Calculated properties

ωB97M-V//ωB97X-D3(BJ) gives the gas-phase silylation Pt(MeCp)(CH3)3 + SiH4 → Pt(SiH3)(CH3)3 + MeCpH (MeCpH: 1-methylcyclopentadiene) (remark: not checked against measurements) an enthalpy of activation at 298 K (singlet pathway, from separated reactants) of 144.5 kJ mol⁻¹.

r2SCAN-D4//ωB97X-D3(BJ) gives the gas-phase ligand-exchange reaction NbI<sub>5</sub> + SiH<sub>2</sub>Cl<sub>2</sub> → NbClI<sub>4</sub> + SiH<sub>2</sub>ClI (remark: not checked against measurements) an enthalpy of activation at 298 K (singlet pathway, from separated reactants) of 77.0 kJ mol⁻¹.

ωB97M-V//ωB97X-D3(BJ) predicts that the gas-phase protolysis MoH2Cp2 + HI → MoH2CpI + CpH (remark: this method missed its lab check on activation energies; the saddle lies below the separated products) has an enthalpy of activation at 298 K (singlet pathway, from separated reactants) of 94.8 kJ mol⁻¹.

ωB97M-V//PBE0-D3(BJ) predicts that the gas-phase reaction Si(NMe2)3(OiPr) → SiH(NMe2)3 + Me2CO (remark: not checked against measurements) has an enthalpy of activation at 298 K (one step) of 287.4 kJ mol⁻¹, a Gibbs activation energy of the one-step reaction at 298 K and 1 bar of 291 kJ mol⁻¹, a Gibbs activation energy of the one-step reaction at 500 K and 1 bar of 292 kJ mol⁻¹ and a Gibbs activation energy of the one-step reaction at 700 K and 1 bar of 293 kJ mol⁻¹.

PBE0-D3(BJ) gives the gas-phase reaction MoO2(tBu-amd)2 + NH3 → MoO2(NH2)(tBu-amd) + HtBu-amd (tBu-amd: N,N'-di-tert-butylacetamidinato) (remark: not checked against measurements; the barrier from the reactants' complex may be much higher) an enthalpy of activation at 298 K (one step, relative to separated reactants) of 67.2 kJ mol⁻¹ and an Eyring activation entropy of one step at 298 K and 1 bar, with separated reactants as reference of -173 J/(mol K).

PBE0-D3(BJ)//ωB97X-D3(BJ) gives the gas-phase ligand exchange GeCl4 + Zn(C2H5)2 → GeCl3CH2CH3 + Zn(C2H5)Cl (remark: not checked against measurements) an enthalpy of activation at 298 K (singlet pathway, from separated reactants) of 56.0 kJ mol⁻¹.

r2SCAN-D4//PBE0-D3(BJ) predicts that the gas-phase reaction SiHMe3 + HF → SiHMe2F + CH4 (remark: not checked against measurements; the barrier from the reactants' complex may be much higher) has an enthalpy of activation at 298 K (one step, relative to separated reactants) of 128.8 kJ mol⁻¹.

r2SCAN-D4//PBE0-D3(BJ) gives the gas-phase reaction Ti(OMe)3(OEt) → Ti(OH)(OMe)3 + C2H4 (remark: not checked against measurements) an enthalpy of activation at 298 K (one step) of 246.9 kJ mol⁻¹.